DFT results

| compound | theory | nearest-neighbour distance to Ru at the saddle point for the most facile hop [Å] | vertical distance above the clean surface's outermost atom at the saddle of the minimum-barrier hop [Å] | Bader partial charge at the lowest-barrier hop's transition state [e] | abs(ms) of the adatom from Hirshfeld partitioning, saddle point of the lowest-barrier hop [μB] |
|---|---|---|---|---|---|
| single titanium adatom on a bare RuAl(110) surface | rev-vdW-DF2 | 2.01 | 1.82 | 0.85 | 0.00 |